DFT results

CsHgBrICl (P21/m) | PBEsol+D3(BJ) | hole mass (harmonic mean over directions): 1.552 m_e